Calculated properties

When monoclinic LaLuTaNbO₈ (P2) (+2% biaxial strain in the (010) plane) is calculated with MACE-MPA-0 (machine-learned potential), the volume is 13.4 Å³/atom.
We ran PW91 on a sheet of WSSe and found that its mean electron mass is 0.34 m_e.
We ran MACE-MPA-0 (machine-learned potential) on orthorhombic IrRuSi₂ (Pmn2₁) (remark: without LO-TO splitting) and found that its top optical phonon is 422 cm-1.
When orthorhombic AgNO₂ (Imm2) (+2.4% uniaxial strain along [100], other dimensions held) is calculated with r2SCAN+D3(BJ), the lowest optical phonon at the zone centre (negative if imaginary) is 43.98 cm⁻¹.